Calculated properties

* BPd₂ (space group Pnnm): MACE-MPA-0 (machine-learned potential) formation energy -0.27 eV/atom
* Mo₂SSe₅W (space group Cm): PET-OMAD-S+D3(BJ) (machine-learned potential) bulk modulus 75 GPa
* ordered BeSe₀.₅Te₀.₅(110) slab (space group I4̄2d), 7.6 Å slab: WC ionization potential 5.78 eV
* Mg2Sc6C (space group Fm-3m), neutral N interstitial, 36-atom cell, from the pure elements: AM05 (remark: doubtful: it includes the strain energy of another functional's geometry) formation energy -4.01 eV
* CuIrRhSi (space group F4̄3m), neutral copper vacancy, 32-atom cell, μ_i = μ_i(pure element): r²SCAN+SOC formation energy -0.07 eV
* CuAlSe2 (space group R3m), (11-20) surface, 11.9 Å film: rMS-RPBEl (remark: doubtful: it includes the strain energy of another functional's geometry) surface energy 0.06 J/m2
* CaCuS₂ScTe (space group Cmcm), neutral calcium vacancy, 36-atom supercell: PBEsol calculated widest gap near the Fermi level 0.251 eV, calculated gap between filled and empty levels 0.000 eV
* Sc5Co4Sn (space group P4/mmm): r2SCAN (remark: doubtful: it relaxed to a cell whose proportions differ from the given one's by over 8%) transverse speed of sound in a polycrystal 3.169 km/s, elastic Debye temperature 407.0 K
* As₁₂LaOs₄ (space group Im3̄), neutral arsenic vacancy, 34-atom cell, μ_i = μ_i(pure element): SevenNet-l3i5 (machine-learned potential) formation energy 2.38 eV
* MgPd₁₄V (space group P4/mmm), palladium-site silver (site 1 of 5), site fraction 1/28: r²SCAN+D3(BJ) (remark: doubtful) net spin moment of the cell 2.018 μB
* ordered GaP₀.₅Sb₀.₅(010) slab (space group Cm), 4.1 Å slab: MACE-MPA-0+D3(BJ) (machine-learned potential) surface energy 0.67 J/m2
* HfSnO4, (001) film, about 10 Å thick (on the ordered crystal's own axes), with Se for the outermost O: PBEsol mean distance to the nearest neighbour 2.136 Å, height between the outermost atoms 11.05 Å, distance from a replaced site to the nearest atom of the rest of the film 2.610 Å